Simulation summary

Q: What does ωB97M(2)//PBE0-D3(BJ) give for the gas-phase reaction Hf(MeCp)Br3 → Hf(MeCp)Br2 + Br (remark: not checked against measurements)?
A: The bond dissociation enthalpy at 298 K is 424.0 kJ/mol.